Simulation summary

Ca5 P12 Ru19 [P-62m] by DFT (r2SCAN) -> density 7.75 g/cm³, energy above competing phases 23 meV/atom, cohesive energy 5.52 eV/atom, states at Fermi level 0.67 per eV per atom
Ga2 Li1 Y3 [P-3m1] by DFT (r2SCAN) -> density 4.92 g/cm³, energy above competing phases 55 meV/atom, cohesive energy 3.76 eV/atom, states at Fermi level 0.57 per eV per atom
Cd16 Pb1 Se32 Zn15 [I-4m2] by HSEsol -> density 5.63 g/cm³, energy above competing phases 27 meV/atom
Er5Sc2Pd2Te2 [Imm2] by DFT (r2SCAN) -> density 8.40 g/cm³, energy above competing phases 18 meV/atom, states at Fermi level 0.77 per eV per atom
Al3 C4 Y5 [P4/mbm] by DFT (r2SCAN) -> density 4.56 g/cm³, energy above competing phases 10 meV/atom, cohesive energy 5.67 eV/atom, states at Fermi level 0.35 per eV per atom
strontium digallide [P6/mmm] by r²SCAN+rVV10 -> density 4.97 g/cm³, cohesive energy 3.27 eV/atom, states at Fermi level 0.387 per eV per atom
N1 Nd3 S3 [Pnma] by hybrid DFT (HSE06) -> density 5.56 g/cm³, energy above competing phases -4 meV/atom
YAg3P2S8 [C2/c] by r²SCAN+rVV10 -> density 3.99 g/cm³, energy above competing phases -2 meV/atom, cohesive energy 3.93 eV/atom
Au1 Ga1 Zr1 [P-6m2] by DFT (r2SCAN) -> density 10.70 g/cm³, energy above competing phases -38 meV/atom, cohesive energy 4.66 eV/atom, states at Fermi level 0.30 per eV per atom
Tl2PbS2 [R-3m] by r²SCAN+rVV10 -> density 7.94 g/cm³, energy above competing phases 1 meV/atom, cohesive energy 3.29 eV/atom
In1 O6 Os1 Sr2 [P2_1/c] by DFT (r2SCAN) -> density 7.29 g/cm³, energy above competing phases -34 meV/atom, cohesive energy 5.35 eV/atom
Cl4 I1 Na5 [R-3m] by DFT (r2SCAN) -> density 2.62 g/cm³, energy above competing phases 24 meV/atom, cohesive energy 3.13 eV/atom